{"formula": "AgLiCs2Cl4", "sg": "P4mm", "xc": "HSE", "onset of the high-absorption region (α ≥ 10/μm) [eV]": 5.863, "reflectivity at 589 nm [%]": 6.278, "589 nm refractive index": 1.669, "extinction coefficient k at 589 nm": 0.000, "193 nm refractive index": 1.902, "extinction coefficient k at 193 nm": 0.140}
{"formula": "Fe4Mn3", "sg": "C2/m", "xc": "SevenNet-l3i5 (machine-learned potential)", "average volume per atom [Å³/atom]": 11}